DFT results

SrCaSb4 (space group P-1) (-1% biaxial strain in the (001) plane) was studied in r2SCAN, where its lowest ω_opt(Γ) (< 0 if imaginary) equals 45.89 cm^-1. Pb2CdSnSe4 (space group R3m) (+1.6% uniaxial strain along [0001]) was studied in MACE-MPA-0 (machine-learned potential), where its lowest ω_opt(Γ) (< 0 if imaginary) equals 35.70 cm^-1.